With r2SCAN, we obtain for Pd_i[0] in Y3Pd2 [#148] (30 atoms/cell) a density of states N(E) averaged over approximately EF ± 0.4 eV of 0.859 states/eV per atom.
Calculations on Pt2AgTe3 [#164] with r2SCAN-L yield a density of states N(E) averaged over approximately EF ± 0.4 eV of 0.311 states/eV per atom.
With PBEsol, we obtain for Pd substituting for Cr in L12 CrPt3 [Pm-3m] (25% Pd) a density of states N(E) averaged over approximately EF ± 0.4 eV of 1.194 states/eV per atom, a spin polarisation of the electronic states near the Fermi level of 40.76 %, a total spin moment per cell of 6.226 Bohr magnetons and a maximum local spin moment of 2.460 Bohr magnetons.
Calculations on Au_Sr[0] (14-fold site) in Sr4Au2N [#139] (35 atoms/cell) with r2SCAN yield a density of states N(E) averaged over approximately EF ± 0.4 eV of 0.460 states/eV per atom.
Calculations on Nb4Ru4CN3 [I4mm] with GAM yield a density of states N(E) averaged over approximately EF ± 0.4 eV of 0.713 states/eV per atom and a formation energy referenced to the P4/nmm phases of NbRuN and NbRuC of 6.429 meV/atom.
With PBEsol, we obtain for a neutral Ir-on-Sc antisite (14-fold site) in Sc3Ir2Zn [P4/mmm] (24-atom cell) a density of states N(E) averaged over approximately EF ± 0.4 eV of 0.471 states/eV per atom.
Calculations on Pb substituting for Al in AlBiS2 [C2/m] (1 in 8) with rVV10 (remark: doubtful) yield a density of states N(E) averaged over approximately EF ± 0.4 eV of 0.169 states/eV per atom.
Calculations on SnSi2As4 [#111] with PBEsol yield a density of states N(E) averaged over approximately EF ± 0.4 eV of 0.161 states/eV per atom.
With OFR2, we obtain for Ni2Al3 [#139] a density of states N(E) averaged over approximately EF ± 0.4 eV of 0.272 states/eV per atom.
With PBEsol+SOC, we obtain for V_Ce[0] in CeCo2P2 [#139] (25 atoms/cell) a density of states N(E) averaged over approximately EF ± 0.4 eV of 1.320 states/eV per atom, a total spin moment per cell of 6.951 Bohr magnetons, a maximum local spin moment of 0.638 Bohr magnetons and a magnitude of the largest atomic orbital magnetic moment of 0.053 Bohr magnetons.
Calculations on Vac_Ni[0] (site 4 of 5) in VNi14Si [#123] (32 atoms/cell) with r2SCAN (remark: doubtful) yield a density of states N(E) averaged over approximately EF ± 0.4 eV of 0.957 states/eV per atom, a spin polarisation of the electronic states near the Fermi level of -55.41 %, a total spin moment per cell of 11.21 Bohr magnetons and a maximum local spin moment of 0.872 Bohr magnetons.
Calculations on Ge2SnSi2C3 [#1] with r2SCAN yield a density of states N(E) averaged over approximately EF ± 0.4 eV of 0.081 states/eV per atom and a formation energy referenced to the Pm phases of Ge2Si3C3 and Ge2Sn3C3 of 32.15 meV/atom.
With r2SCAN+D3(BJ), we obtain for P_Te (site 4 of 4) in Hf4PtSe6Te4 [#156] (8.33% P substitution) a density of states N(E) averaged over approximately EF ± 0.4 eV of 0.173 states/eV per atom.
With PBEsol, we obtain for HfTa2MoC4 [I-4m2] a density of states N(E) averaged over approximately EF ± 0.4 eV of 0.384 states/eV per atom.
With optB88-vdW, we obtain for Ag_Ir in Ca3Ir4Si4 [#121] (sublattice concentration 1/12) a density of states N(E) averaged over approximately EF ± 0.4 eV of 0.325 states/eV per atom.
Calculations on Ta substituting for V (site 1 of 3) in V10Ga6C [P-31m] (1 in 20) with r2SCAN yield a density of states N(E) averaged over approximately EF ± 0.4 eV of 0.683 states/eV per atom.